{"formula": "C1 Ge1 Si10", "sg": "P3m1", "xc": "GFN1-xTB (tight binding)", "volume [Å³ per atom]": 20.3}
{"formula": "Ag2 La1 Li1 P2", "sg": "P-3m1", "xc": "hybrid DFT (HSE06)", "computed band gap [eV]": 0.56}